hydroxylated monoclinic HfO2(-111), with 2.3 terminal OH and 2.3 bridging OH per nm², surface O atom (bonded to 3 Hf, and to Co of the adsorbate; 1.3 Å below the adsorbate-free surface's top heavy atom) beside the adsorbed product of the step O-H* + CoCp2 → O-Co(C5H5)* + CpH, coverage 0.76 per nm²
functional: r²SCAN ΔSCF on r²SCAN+rVV10 geometries
remark: its lab check passed, but had no case like this; the product may have lower forms
initial-state term of ΔEB(O 1s) relative to the substrate line: 0.11 eV

(0001)-oriented hexagonal La2O3 with a hydroxylated surface carrying 10.0 OH sites per nm², surface O atom (bonded to H and 2 La; accepting an H bond from O, donating an H bond to Cl; level with the adsorbate-free surface's top heavy atom) beside reacted SiHCl3 (split into Cl2HSi (on O) and Cl (on La)), coverage = 0.83/nm2
functional: r²SCAN ΔSCF on r²SCAN+rVV10 geometries
remark: its lab check passed, but had no case like this; one of several forms of this termination; the surface is metastable, as it has a lower form; the substrate's O line converged slowly; other products may be lower
initial-state term of ΔEB(O 1s) relative to the substrate line: 1.07 eV